Calculated properties

Task: estimate the DFT-PBEsol result for La2ScInO6 (P21/c).
Answer: a-axis lattice constant 8.149 Å, lattice parameter b 5.664 Å, c 5.847 Å, volumetric mass density 6.565 g/cm^3, nearest-neighbor distance averaged over all atoms 2.164 Å and lattice angle β of the conventional cell 90.15 °

Task: estimate the DFT-PBEsol result for a tetragonal YNi₄Sb₂(100) slab (P4₂/mnm, tetragonal) (11.1 Å thick film) (remark: doubtful: the cells may differ in a second way, such as a distortion that only some of them made, so their differences needn't come from the stated change).
Answer: work function φ 4.0 eV

Q: What does BEEF-vdW give for the (100) surface of In4GaTe4Se (Imm2) (8.5 Å film) (remark: doubtful: it includes the strain energy of another functional's geometry)?
A: The E_surf is 0.2 J m-2.

Q: What does DFT (r2SCAN) give for the point defect v_Ge× (site 3 of 4) in trigonal Sn₃Ge₄C (P3m1, trigonal) (32-atom host supercell) (remark: doubtful: a label or description may not fit the structure that was computed)?
A: The average outward displacement of the defect's nearest neighbors is 0.250 Å.

Q: What does hybrid DFT (HSE06) give for the (10-11) surface of NaMnCl3 (R-3) (5.4 Å film)?
A: The computed energy band gap is 4.8 eV.

Q: What does DFT (r2SCAN) give for a tetragonal WIr₂In(110) slab (P4/mmm, tetragonal) (8.1 Å thick film) (remark: doubtful)?
A: The DOS within ~0.2 eV of E_F is 0.684 states/eV per atom.

Q: What does MACE-MPA-0 (machine-learned potential) give for the point defect As_P (next to 4 N) in orthorhombic P₄N₆O (Pnnm, orthorhombic) (substitution level 1/16)?
A: The substitution energy is 3.1 eV.

Q: What does hybrid DFT (HSE06) give for the point defect Bᵢ× in monoclinic MgCu₉In₂ (C2/m, monoclinic) (36-atom host supercell)?
A: The DOS within ~0.4 eV of E_F is 0.271 states/eV per atom.

Task: estimate the BEEF-vdW result for tetragonal CsRb₂OsO₄ (I4̄m2, tetragonal).
Answer: DOS within ~0.4 eV of E_F 0.394 states/eV per atom, spin polarization P close to the Fermi level 81.91 % and max. atomic spin moment m_s 0.628 Bohr magnetons

Task: estimate the DFT (r2SCAN) result for an orthorhombic Ti₃MoCo₂Si₃(010) slab (Amm2, orthorhombic) (21.5 Å thick film).
Answer: nearest-neighbor distance averaged over all atoms 2.406 Å, slab thickness d between the centres of the outermost atoms 20.25 Å and minimum interatomic distance 2.242 Å

Q: What does hybrid DFT (HSE06) give for Hf substituting for Y in double perovskite Ba2YSbO6 (Fm-3m) (1 in 4) (remark: doubtful)?
A: The total spin moment m_s of the cell is 0.250 Bohr magnetons and the max. atomic spin moment m_s is 0.032 Bohr magnetons.

Q: What does DFT (r2SCAN) give for a two-dimensional structure of monoclinic ordered W₀.₂Mo₀.₈S₂ (Cm, monoclinic) (1 ML) (remark: doubtful)?
A: The direction-averaged hole mass m_h (harmonic mean) is 2.750 m_0.

Task: estimate the DFT-PBEsol result for monoclinic Fe₁₂Ir₂AlSn (P2/m, monoclinic).
Answer: atomic volume 12 Å^3/atom

Task: estimate the DFT-PBEsol result for the point defect Ge_Sb in monoclinic ordered ZnSiAs₁.₅Sb₀.₅ (C2, monoclinic) (substitution level 1/4).
Answer: substitution energy 0.5 eV

Task: estimate the DFT (LDA) result for a tetragonal Fe₅Pt₄Pd(101) slab (P4/mmm, tetragonal) (10.6 Å thick film).
Answer: work function φ 4.7 eV

Q: What does HISS give for a tetragonal Sc₄AgCu(110) slab (P4/mmm, tetragonal) (9.1 Å thick film)?
A: The work function φ is 3.3 eV.

Task: estimate the HSE12s result for a monoclinic Rb₂SrSn₂Se₄(010) slab (C2/m, monoclinic) (8.4 Å thick film).
Answer: electron affinity χ 2.5 eV

Q: What does r²SCAN+rVV10 give for the point defect Liᵢ× in triclinic HfTi₂O₆ (P1, triclinic) (36-atom host supercell)?
A: The total spin moment m_s of the cell is 1 Bohr magnetons and the max. atomic spin moment m_s is 0.407 Bohr magnetons.

Task: estimate the DFT (r2SCAN) result for the point defect Te_As× in rhombohedral Sc₈As₃Te₄S (R3̄m, rhombohedral) (32-atom host supercell).
Answer: average outward displacement of the defect's nearest neighbors 0.181 Å and largest host-atom relaxation distance 0.194 Å

Q: What does r²SCAN+D3(BJ) give for the point defect Zr_Hf (site 2 of 2) in trigonal ordered HfPtS₁.₅Se₂.₅ (P3m1, trigonal) (substitution level 1/8)?
A: The substitution energy is 0.0 eV.

Task: estimate the DFT (r2SCAN) result for the point defect O_N in tetragonal Ga₄NAs₂Sb (I4̄, tetragonal) (substitution level 1/4).
Answer: computed E_gap (HOMO-LUMO) 0.000 eV

Task: estimate the vdW-DF2 result for a neutral He interstitial in ZrTaMo14 (Cmmm) (32-atom cell, from the pure elements) (remark: doubtful: it includes the strain energy of another functional's geometry).
Answer: E_form 5.3 eV

Q: What does r²SCAN+D3(BJ) give for the point defect Liᵢ× in trigonal ZrPt₃S₂Se₆ (P3m1, trigonal) (36-atom host supercell, chemical potentials taken from the elemental phases)?
A: The E_form is -1.7 eV.

Task: estimate the GW (G0W0 from r²SCAN) result for the point defect Co_Ga (4-fold site) in monoclinic Ga₄VO₈ (C2/m, monoclinic) (substitution level 1/8) (remark: doubtful).
Answer: computed widest DOS gap near the Fermi level E_F 1.733 eV

Q: What does TM give for tetragonal TiNb₂ (I4/mmm, tetragonal)?
A: The computed energy band gap is 0.0 eV.

Task: estimate the hybrid DFT (HSE06) result for the point defect v_O× in cubic Ba₂YAuO₆ (Fm3̄m, cubic) (40-atom host supercell).
Answer: computed widest DOS gap near the Fermi level E_F 2.595 eV and computed E_gap (HOMO-LUMO) 2.595 eV

Task: estimate the HSEsol result for a trigonal Na₂ThP₂(101̄1) slab (P3̄m1, trigonal) (10.1 Å thick film).
Answer: VBM depth below vacuum 3.9 eV

Q: What does DFT-PBEsol give for a monoclinic FePt₃Ga(100) slab (C2/c, monoclinic) (6.5 Å thick film)?
A: The net magnetic moment μ is 0.7 μ_B/atom.

Q: What does DFT (r2SCAN) give for a neutral Bi interstitial in PtPd9Bi2 (P4/mmm) (24-atom cell)?
A: The DOS within ~0.4 eV of E_F is 0.713 states/eV per atom.

Task: estimate the hybrid DFT (HSE06) result for the point defect I_Te (next to 1 Cd and 3 Hg) in rhombohedral ordered Cd₀.₇₅Hg₀.₂₅S₀.₅Te₀.₅ (R3m, rhombohedral) (substitution level 1/8).
Answer: substitution energy 0.5 eV

Task: estimate the DFT (r2SCAN) result for the point defect v_Ti× (site 1 of 2) in orthorhombic Ti₃Ir₂NiInAl₂ (Amm2, orthorhombic) (27-atom host supercell).
Answer: DOS within ~0.4 eV of E_F 0.507 states/eV per atom

Task: estimate the r²SCAN+D3(BJ) result for Sr substituting for Na in Na2H6PtO6 (P-3) (25% Sr).
Answer: computed widest DOS gap near the Fermi level E_F 2.249 eV and computed E_gap (HOMO-LUMO) 0.000 eV